Computed values

[HISS] B2 RuV, -3% isotropic strain within the (111) plane: calculated band gap = 0.0 eV [observed: unstrained RuV (CsCl type, Pm-3m): band gap 0 eV (a metal, no gap)]
[HSE] Ni₂CuTa₄ [Cmmm, #65]: longitudinal speed of sound in a polycrystal = 4.978 km/s, transverse speed of sound in a polycrystal = 2.754 km/s, elastic Debye temperature = 372.1 K
[PET-OMat-S (machine-learned potential)] Zn₃HgMg₂Se₆ [P3m1, #156]: elastic constant C44 = 17.02 GPa, Poisson's ratio (Hill average) = 0.321, longitudinal speed of sound in a polycrystal = 3.885 km/s, transverse speed of sound in a polycrystal = 1.994 km/s, elastic Debye temperature = 224.8 K
[GGA-PBEsol] Al2CO [P-4m2]: bulk modulus = 156 GPa
[LDA] Al₂NbNi [P4/mmm, #123]: energy of formation = -0.4 eV per atom
[LDA] Sn₂AgBr₅ [C2/c, #15]: mean electron mass = 0.63 electron masses
[PET-OMat-S (machine-learned potential)] NbTaZr₂Ge₂ [Immm, #71], +1.5% isotropic strain within the (001) plane (remark: without LO-TO splitting): top optical phonon = 248 cm⁻¹
[GGA-PBEsol] Ta₃TiC₂P₂ [P3m1, #156], keeping the TiV₃C₂P₂ lattice: resistivity from phonons at 300 K (in the basal plane) = 8.810 μΩ cm, resistivity from phonons at 300 K (along c) = 8.329 μΩ cm, electron-phonon coupling constant λ = 0.229, electrons' mean free path at 300 K = 17.20 nm
[r²SCAN] GaIn₂BP₃Sb [Amm2, #38]: hole mass (harmonic mean over directions) = 0.181 m_e, highest zone-centre vibration of the computed cell = 573.6 cm⁻¹, energy of mixing from In3BP3Sb and Ga3BP3Sb in the Amm2 structure = 33.84 meV/atom
[r²SCAN] wurtz-kesterite copper zinc silicon sulfide (remark: without LO-TO splitting): top optical phonon = 511 cm⁻¹
[SOGGA] HgPt₂Fe [P4/mmm, #123]: calculated band gap = 0.0 eV
[HSE] Ga₂Ag₂STe₃ [C2, #5], under 4.5 GPa pressure: volume = 26 Å³ per atom